Computed values

Cl substituting for Al at the metastable form of the coincidence interface of IrAl(110) with O-terminated α-quartz SiO2(0001), substituting for Al 0.2 Å from the interface plane, towards the SiO2, one solute atom per 1.27 nm², matched at 10:6 surface cells, rotated by 0°, SiO2 strained by 1.4% and -0.6% by r2SCAN (remark: not checked against measurements; an idealized interface, with no sites tried inside the SiO2; the partner has distorted; the clean interface may be only metastable; the host has moments that may be an artifact; the solute relaxes over 1 Å off that site) => segregation energy E_seg (zero: solute substituting in bulk IrAl, negative: bound) -3.20 eV
formation of the GeCl3⁺/Cl⁻ ion pair in electron collisions with free GeCl4 molecules by ωB97M-V//ωB97X-D3(BJ) (remark: not checked against measurements) => thermochemical onset at 0 K 8.67 eV
amorphous InGaZnO4 (cooled at 3 K/ps), Ga atom (bonded to 5 O; 3.39 Å from the defect) at an O vacancy (charge +2; the missing O was bonded to 3 In; nearest metals In at 2.2 Å, In at 2.3 Å, In at 2.4 Å, Zn at 2.8 Å and Ga at 3.4 Å) by HSE06 on r2SCAN geometries (remark: such values missed their lab check; a learned potential made the glass; includes a lasting rearrangement of the glass) => ⁷¹Ga quadrupolar coupling constant C_Q 22.6 MHz
the Σ41 (443)[1-10] symmetric tilt grain boundary in bcc W by r2SCAN (remark: this method missed its lab check) => γGB 2.781 J/m^2, interfacial excess volume per unit area 0.31 Å
gas-phase dissociative ionization e⁻ + ZrMeCl3 → ZrCl3⁺ + CH3 + 2 e⁻ by B2GP-PLYP-D3(BJ)//ωB97X-D3(BJ) (remark: not checked against measurements) => thermochemical onset at 0 K 10.82 eV
the gas-phase dissociative ionization e⁻ + SbHBr2 → SbBr2 + H⁺ + 2 e⁻ by ωB97M-V//ωB97X-D3(BJ) (remark: not checked against measurements) => thermochemical onset at 0 K 16.00 eV
Ga-doped polar orthorhombic Hf0.5Zr0.5O2 (Pca2₁) with Ga on 6.25% of cation sites and charge-compensating vacancies on 1.56% of O sites, lattice-matched to the polar phase's (001) plane under +3% biaxial strain, own minimum-energy orientation, cation disorder from a single Hf15Zr15Ga2O63 SQS by HSE06 on r2SCAN+rVV10 geometries (remark: not checked against measurements) => calculated electronic band gap (counting any defect levels) 5.1 eV
atomic Hf adsorbed on the Al/Hf-terminated (111) facet of HfAl (structure type CrB), bulk-terminated, minimum-surface-energy termination by RPBE (remark: not checked against measurements; its lowest form is Hf on Al's site plus Al adatom; uses lower magnetic states in which it wasn't relaxed) => effective formation energy (stoichiometric bulk reference, 300 °C) 1.09 eV
Al/Ta co-substituted Pca2₁ Hf0.5Zr0.5O2 (Al on 6.25% of cation sites, Ta on 6.25% of cation sites), no applied stress, one quasirandom Hf14Zr14Al2Ta2O64 supercell, single-domain homogeneous reversal, Pbcm-mediated, O crossing from one side of the cation planes to the other by LDA (remark: the same calculation in r2SCAN+rVV10 missed its lab check; real films switch at far lower fields) => forward-switching intrinsic Ec, from the steepest gradient of the energy–polarization path 15.1 MV/cm, Ec (intrinsic, max. path slope, backward) 15.5 MV/cm
vapor-phase ligand metathesis of TaCl5 with Al(C2H5)3 giving Ta(C2H5)Cl4 and Al(C2H5)2Cl by transition-state theory with Eckart tunneling on PBE0-D3(BJ)//ωB97X-D3(BJ) (remark: not checked against measurements; overstated, as the saddle lies below the reactants) => base-10 logarithm of the limiting high-pressure rate constant k∞ in cm³ molecule⁻¹ s⁻¹ at 100 °C -9.6, base-10 logarithm of the limiting high-pressure rate constant k∞ in cm³ molecule⁻¹ s⁻¹ at 200 °C -9.9, base-10 logarithm of the limiting high-pressure rate constant k∞ in cm³ molecule⁻¹ s⁻¹ at 300 °C -10.7, base-10 logarithm of the limiting high-pressure rate constant k∞ in cm³ molecule⁻¹ s⁻¹ at 400 °C -11.4
freestanding ZrO2 membrane with (010) faces and 6 cation layers, derived from the polar oIII polymorph (Pca2_1), polar c axis, coverage of 2 HCl per 27 Å² on each face by r2SCAN+rVV10 (remark: not checked against measurements; sensitive to the arrangement of H) => size of the vacuum-level shift from one face to the other 0.00 eV, ionisation energy minus that of the adsorbate-free film (taken from the bulk valence band edge, mean of both sides) 1.08 eV
the first transition state in the aqueous cleavage of the Si-N bond of Si(NHSiH3)2(OH)-NHSiH3 (a cluster model of silicon nitride) by water (helped by H3PO4), 3 further explicit waters, etchant at 1 mol/L, associative path; at this point: Si-O forms by B3LYP-D4/C-PCM => Si-N bond distance (bond to the leaving group) 1.844 Å, absolute value of the imaginary frequency 82 cm^-1, forming Si–O bond distance 2.214 Å, ∠(incoming group···central atom–leaving group) 81 °